DFT results

HSE12 predicts that hexagonal Zr3CoNi2Al3 in P-62m, #189 has a theoretical Eg of 0.00 eV.